Calculated properties

| Formula | Space group | Case | Theory | Remark | d_min(B–Al), q = 0 [Å] | Δr(B) from the lattice site, q = 0 [Å] |
|---|---|---|---|---|---|---|
| cubic Al8SbAs7 | F-43m | B_As defect, atomically ordered alloy, substitution at the 4b Wyckoff site, 4 neighbouring Al atoms, average site–Al distance 2.48 Å | DFT (r2SCAN) | this charge state isn't settled | 2.14 | 0.54 |